cubic perovskite cesium calcium tribromide [Pm-3m] | PBEsol | volume 36 Å³ per atom
CdHgAsCl [P3m1], under an applied pressure of 0.5 GPa | PBE+D4 | volume 30 Å³ per atom
CuAuGe2 [Pmn2_1] | PBEsol | volume 17 Å³ per atom
Ba2YCu3O8 [P4/mmm] | PBEsol | volume 12 Å³ per atom
Pb2HfTiO6 [Pmm2], -2% uniaxial deformation along [010] | SevenNet-l3i5 (machine-learned potential) | volume 14 Å³ per atom
LuCoGa5 [P4/mmm] | PBE | volume 17 Å³ per atom
ZrSiC2 [P6_3mc] | LDA | volume 13 Å³ per atom
CuAu-ordered AlInAs2, +0.8% uniaxial deformation along [110] | PBE | volume 27 Å³ per atom